Calculated properties

Task: estimate the r²SCAN result for Pd2CuGa (I4/mmm).
Answer: mean Bader effective charge Q_B of Pd -0.41 e, mean Bader effective charge Q_B of Cu 0.21 e and mean Bader effective charge Q_B of Ga 0.62 e